HSE06 on r²SCAN geometries gives an O atom (bonded to 2 In and 1 Ga; 3.30 Å from the defect) at an O vacancy (charge +2; the missing O was bonded to 3 In; nearest metals In at 2.4 Å, In at 2.6 Å, In at 2.9 Å, Zn at 3.1 Å and In at 4.0 Å) in amorphous InGaZnO4 of low density (4.75 g/cm³) (remark: such values missed their lab check; a learned potential made the glass) a quadrupole coupling C_Q of ¹⁷O of 5.72 MHz.
r²SCAN+rVV10 predicts that an inhibitor layer of FC6H4NH2 (bound by FC6H4NH2 + OH* → C6H5NF* + H2O) on amorphous SiO2 film surface with an areal OH density of 4.1/nm² (1.45 nm² supercell) (remark: this method missed its lab check on layers' densities and losses; one patch of a glass that a learned potential made; the full layer is unfavourable at 200 °C and 100 Pa; the slab has a lower form; this layer may not form) has a reaction energy per added molecule (from 2.8 to 3.4 per nm²) of 0.33 eV and a reaction energy per added molecule (from 3.4 to 4.1 per nm²) of 0.93 eV.